Computed values

Q: What does HSE give for Al5GaNP3As2 (Pm) (remark: doubtful: it includes the strain energy of another functional's geometry)?
A: The excess enthalpy over a mechanical mixture of Pm Ga6NP3As2 and Pm Al6NP3As2 is 16.38 meV per atom.